| crystal | symmetry | theory | mean distance from the Cl site to its 2 nearest neighbours [Å] |
|---|---|---|---|
| niobium(IV) oxychloride | C2/m, No. 12 | HSE06+D3 | 2.470 |